Calculated properties

amorphous SiO₂ surface with 4.1 OH groups per square nanometer, reaction O-H* + O-Al(NMe2)2* → (O)2Al(NMe2)* + HNMe2 (later ligand exchange; following O-H* + Al(NMe2)3 → O-Al(NMe2)2* + HNMe2; the grafted Al is bonded to one O and one OH of the surface), 1.45 nm² cell
functional: HSE06-D3(BJ)//r2SCAN+rVV10
remark: one patch of a glass that a learned potential made
calculated HOMO–LUMO gap of the thin slab before reaction (including surface states): 4.40 eV
ε_HOMO of the starting slab relative to the vacuum level: -5.75 eV
slab ε_LUMO referenced to the vacuum level (before reaction): -1.35 eV
calculated thin-slab Eg at the TS including surface states: 6.13 eV